Calculated properties

We ran a fit to the RPA's screening (on r2SCAN's bands) on orthorhombic LiCaP (Pnma) and found that its inverse range of the screening is 1.22 Å⁻¹.
We ran r²SCAN on a (100) slab of monoclinic CuV2O6 (copper metavanadate) (C2/c) and found that its surface energy is 0.64 J/m².
We ran HSEsol on monoclinic Cu12Cd6Ge5PoTe24 (C2) and found that its formation energy is -0.25 eV per atom.
In experiments on SrZrO3 (Pnma), the density is 5.48 g/cm³. We ran r²SCAN on orthorhombic strontium zirconate (Pnma) and found that its density is 5.43 g/cm³, its energy above competing phases is -38 meV/atom and its cohesive energy is 6.79 eV/atom.